When an ordered monolayer of the phosphonic acid C8H19O3P (R-PO(OH)2 → RPO3H* + ½ H2, R = octyl) on unmodified aluminum (111) (grafting density 4.15 molecules/nm², 2 per simulation cell) is calculated with optB88-vdW on rev-vdW-DF2 geometries (remark: this kind of calculation missed its lab check; such changes were mostly too negative; noisy by about 0.05 eV; a thicker slab binds a little more weakly), the coating-induced work function change is -1.76 eV.
When an ordered monolayer of the alkyne C20H38 (R-C≡CH → RCC* + ½ H2, R = octadecyl) on adsorbate-free NiAl(110) (grafting density 3.46 molecules/nm², 2 per simulation cell) is calculated with rev-vdW-DF2 (remark: this kind of calculation missed its lab check; such changes were mostly too negative), the coating-induced work function change is -1.51 eV.
When an ordered monolayer of the phosphonic acid C12H11O3P (R-PO(OH)2 → RPO3H* + ½ H2, R = biphenyl-4-yl) on bare Ni(111) (3.21 molecules per nm², 1 per cell) is calculated with rev-vdW-DF2 (remark: this kind of calculation missed its lab check; such changes were mostly too negative), the coating-induced work function change is -1.22 eV.
We ran optB88-vdW on rev-vdW-DF2 geometries on an ordered monolayer of the carboxylic acid C13H26O2 (R-COOH → RCOO* + H*, R = dodecyl, H* on a surface anion) on clean (0001) facet of α-phase Al2O3 (grafting density 2.56 molecules/nm², 1 per simulation cell) (remark: this kind of calculation missed its lab check; such changes were mostly too negative) and found that its work function change upon coating (vacuum level shift, no band bending) is -0.95 eV.
When an ordered monolayer of the carboxylic acid C13H26O2 (R-COOH → RCOO* + ½ H2, R = dodecyl) on adsorbate-free β-phase Mo2N(001) (grafting density 5.54 molecules/nm², 1 per simulation cell) is calculated with optB88-vdW on rev-vdW-DF2 geometries (remark: this kind of calculation missed its lab check; r2SCAN+rVV10's magnetism here may be an artefact; such changes were mostly too negative; noisy by about 0.05 eV), the coating-induced work function change is -0.97 eV.
When an ordered monolayer of the thiol C12H26S (R-SH → RS* + H*, R = dodecyl, H* on a surface anion) on bare RuO2(110) (2.55 molecules per nm², 1 per cell) is calculated with optB88-vdW on rev-vdW-DF2 geometries (remark: this kind of calculation missed its lab check; r2SCAN+rVV10's magnetism here may be an artefact; such changes were mostly too negative; noisy by about 0.05 eV; without spin, though the layer may be magnetic), the coating-induced work function change is -0.84 eV.
When an ordered monolayer of the phosphonic acid C8H19O3P (R-PO(OH)2 → RPO3* + H2, R = octyl) on unmodified platinum (111) (grafting density 4.28 molecules/nm², 2 per simulation cell) is calculated with optB88-vdW on rev-vdW-DF2 geometries (remark: this kind of calculation missed its lab check; such changes were mostly too negative; noisy by about 0.05 eV), the coating-induced work function change is -1.51 eV.
We ran r2SCAN+rVV10 on rev-vdW-DF2 geometries on an ordered monolayer of the thiol C11H25NS (R-SH → RS* + ½ H2, R = 11-aminoundecyl) on unmodified copper (100) (grafting density 4.51 molecules/nm², 2 per simulation cell) (remark: this kind of calculation missed its lab check; without the metal adatoms that real thiolates bind; such changes were mostly too negative) and found that its coating-induced work function change is -2.23 eV.
We ran BEEF-vdW on rev-vdW-DF2 geometries on an ordered monolayer of the thiol C11H24OS (R-SH → RS* + ½ H2, R = 11-hydroxyundecyl) on unmodified iridium (111) (grafting density 5.24 molecules/nm², 1 per simulation cell) (remark: this kind of calculation missed its lab check; such changes were mostly too negative) and found that its coating-induced work function change is -1.92 eV.
We ran r2SCAN+rVV10 on rev-vdW-DF2 geometries on an ordered monolayer of the alcohol C18H38O (R-OH → RO* + H*, R = octadecyl, H* on a surface anion) on adsorbate-free AlN(10-10) (grafting density 4.32 molecules/nm², 2 per simulation cell) (remark: this kind of calculation missed its lab check; such changes were mostly too negative) and found that its work function change upon coating (vacuum level shift, no band bending) is -0.16 eV.
We ran optB88-vdW on rev-vdW-DF2 geometries on an ordered monolayer of the phosphonic acid C12H11O3P (R-PO(OH)2 → RPO3H* + H*, R = biphenyl-4-yl, H* on a surface anion) on bare monoclinic ZrO2(-111) (2.25 molecules per nm², 1 per cell) (remark: this kind of calculation missed its lab check; such changes were mostly too negative; protons moved, so the layer isn't quite the equation's product) and found that its work function change upon coating (vacuum level shift, no band bending) is -1.28 eV.
We ran rev-vdW-DF2 on an ordered monolayer of the amine C6H7N (R-NH2 → RNH2*, R = phenyl) on adsorbate-free ZrN(100) (grafting density 3.82 molecules/nm², 2 per simulation cell) (remark: this kind of calculation missed its lab check; such changes were mostly too negative) and found that its coating-induced work function change is -0.51 eV.